Calculated properties

* orthorhombic W₃Ge₂Si₄ (No. 42): DFT (PBE) electronic DOS in a window of about ±0.2 eV centered on the Fermi energy 0.129 states/eV per atom
* rhombohedral ordered Zr₀.₈Ti₀.₂N (No. 166): TPSS (remark: doubtful: it includes the strain energy of another functional's geometry) ΔH_f -1.83 eV atom⁻¹
* wurtzite CdS (P63mc), neutral Li interstitial, 36-atom cell: DFT (PBE) max. displacement of host atoms 0.126 Å
* antifluorite Na₂O, neutral V(O) center, 48-atom simulation cell: r2SCAN+rVV10 computed width of the largest electronic gap close to E_F 1.664 eV, computed energy gap between occupied and unoccupied states 1.375 eV
* CuPt-ordered In₀.₅Ga₀.₅As(112̄0) slab, 4.2 Å thick film: HSEsol computed band gap 2.17 eV [experiment: In0.5Ga0.5As (alloy, F-43m): band gap 0.72 eV (polycrystal, 300 K, direct, n = 5e16 to 2.5e18 cm-3, photoconductivity)]
* tetragonal titanium tin sulfide TiSnS₄ (No. 82), neutral Ti(Sn) center, 30-atom simulation cell: DFT-LDA average outward relaxation of the first-neighbor shell around the defect -0.155 Å, max. displacement of host atoms 0.156 Å
* zincblende InSb(110) slab (No. 216), 4.7 Å thick film: TPSS (remark: doubtful: it includes the strain energy of another functional's geometry) surface energy γ 0.29 J m⁻²
* rhombohedral scandium aluminum indium oxide ScAlIn₂O₆ (No. 146): MACE-MPA-0+D3(BJ) (machine-learned potential) incompressibility 178 GPa
* cubic aluminum nitride AlN(110) slab (No. 216), 6.2 Å thick film: BLYP IP 5.36 eV [experiment: AlN (P63mc): ionisation energy 9.5 eV (air-exposed epitaxial film, unchanged after sputter and anneal, synchrotron ARUPS)]
* CuPt-ordered In₀.₅Al₀.₅P(112̄0) slab (No. 160), 8.1 Å thick film: HSE06@PBE IP 5.94 eV
* monoclinic barium thorium telluride BaThTe₄(110) slab (No. 12), 5.7 Å thick film: r2SCAN meta-GGA surface energy γ 0.42 J m⁻²
* AlB2-type HfB2 (P6/mmm), (11-20) surface, 10.9 Å film: r2SCAN meta-GGA surface energy γ 3.79 J m⁻²